| compound | space group | method | remark | result |
|---|---|---|---|---|
| InGeTe3 | #148 | PBEsol+D3(BJ) | doubtful | orientationally averaged effective hole mass (harmonic average) 0.318 m0 |
| Pd7AuAl8 | #8 | HSE06 | - | calculated band gap Eg 0.0 eV |
| Ir3AlB | #166 | MACE-MPA-0 (machine-learned potential) | - | bulk modulus K 228 GPa |
| Mo3Ru4Co | #35 | vdW-DF | - | volume 15 Å³/atom |